Crystal, Space group, Method, Remark, Total magnetic moment per atom [μB per atom]
ZnIn2SnO6, R3, r2SCAN+rVV10, -, 0.00
orthorhombic Al2GaN3, Cmc2_1, r2SCAN+rVV10, -, 0.00
tetragonal TiScAs, P4/nmm, r2SCAN, the magnetic order is undecided, 0.00
Mn3Ir, P63/mmc, r2SCAN, -, 1.00
cubic Ni2Ta3Si, Fd-3m, r2SCAN, -, 0.00
rhombohedral Hf2CN, R-3m, optB86b-vdW, -, 0.00
HgZn2Se3, Cc, r2SCAN, -, 0.00
rhodochrosite (MnCO3), R-3c, r2SCAN+U, -, 0.00